HISS gives interstitial H in amorphous In-Ga-Zn-O with an In:Ga:Zn atomic ratio of 2:2:1 (site-averaged value) (remark: a learned potential made the glass; not checked against measurements; in r2SCAN it would probably ionise first at some sites) a minimum one-step diffusion barrier for H hopping between metal neighbors in the -1 charge state of 0.73 eV.